Calculated properties

* YCoGa [C2/m]: r²SCAN (ρλ)_max (worst transport axis) 41.6 ×10⁻¹⁶ Ω m²
* Ca2Rh2In [C2/c]: r²SCAN (ρλ)_max (worst transport axis) 29.2 ×10⁻¹⁶ Ω m²
* tricobalt carbide (Co₃C) [Pnma, orthorhombic]: r²SCAN (ρλ)_max (worst transport axis) 14.1 ×10⁻¹⁶ Ω m², transport spin polarization P_t 54 %
* In₂Pd₅Ca [Immm, orthorhombic]: r²SCAN (ρλ)_max (worst transport axis) 30.2 ×10⁻¹⁶ Ω m²
* SrPd3Pt2 [P6/mmm]: r²SCAN (ρλ)_max (worst transport axis) 15.0 ×10⁻¹⁶ Ω m²
* Pr2Ni12As7 [P-6]: r²SCAN (ρλ)_max (worst transport axis) 55.3 ×10⁻¹⁶ Ω m²
* BiAlSr [Pnma, orthorhombic]: r2SCAN+rVV10 (ρλ)_max (worst transport axis) 151 ×10⁻¹⁶ Ω m²
* Zn₂AgMgY₄ [R3̄m, rhombohedral]: r²SCAN (ρλ)_max (worst transport axis) 22.5 ×10⁻¹⁶ Ω m²
* Sn₄NiCa₃ [Pmmn, orthorhombic]: r²SCAN (ρλ)_max (worst transport axis) 30.8 ×10⁻¹⁶ Ω m²
* Cu₂LaGeSi [I4mm, tetragonal]: r²SCAN (ρλ)_max (worst transport axis) 16.6 ×10⁻¹⁶ Ω m²
* In₅Y₂Ge [Pmmm, orthorhombic]: r²SCAN (ρλ)_max (worst transport axis) 17.5 ×10⁻¹⁶ Ω m²
* Ge₂AsTe₃ [Immm, orthorhombic]: r2SCAN+rVV10 (ρλ)_max (worst transport axis) 14.9 ×10⁻¹⁶ Ω m²
* Zn₄YCa₂Si₄ [Immm, orthorhombic]: r²SCAN (ρλ)_max (worst transport axis) 51.7 ×10⁻¹⁶ Ω m²
* Pa₃B₂C₄ [Immm, orthorhombic]: r²SCAN (ρλ)_max (worst transport axis) 40.3 ×10⁻¹⁶ Ω m²
* Pd₃NiTi₂HfAs₄ [Pm, monoclinic]: r²SCAN (ρλ)_max (worst transport axis) 187 ×10⁻¹⁶ Ω m²
* Co₃LaGe₂ [P6₃/mmc, hexagonal]: r²SCAN (ρλ)_max (worst transport axis) 38.8 ×10⁻¹⁶ Ω m²
* FeZr₂Sc [Imm2, orthorhombic]: r²SCAN (ρλ)_max (worst transport axis) 27.6 ×10⁻¹⁶ Ω m²
* Ru₂TbP₂ [I4/mmm, tetragonal]: r²SCAN (ρλ)_max (worst transport axis) 19.8 ×10⁻¹⁶ Ω m²
* Zn₅AgNi₂Mg₂ [P4/mbm, tetragonal]: r²SCAN (ρλ)_max (worst transport axis) 13.0 ×10⁻¹⁶ Ω m²
* RhGaO₄ [P2₁/c, monoclinic]: r²SCAN (ρλ)_max (worst transport axis) 292 ×10⁻¹⁶ Ω m²
* Ti₂RbBr₈ [P1̄, triclinic]: r2SCAN+U+rVV10 (ρλ)_max (worst transport axis) 305 ×10⁻¹⁶ Ω m², transport spin polarization P_t 100 %
* Bi₄Y₅Te [Immm, orthorhombic]: r2SCAN+rVV10 (ρλ)_max (worst transport axis) 40.8 ×10⁻¹⁶ Ω m²
* Ce₅ON₄ [Immm, orthorhombic]: r²SCAN (ρλ)_max (worst transport axis) 22.6 ×10⁻¹⁶ Ω m²
* AcPdSi3 [I4mm]: r²SCAN (ρλ)_max (worst transport axis) 50.2 ×10⁻¹⁶ Ω m²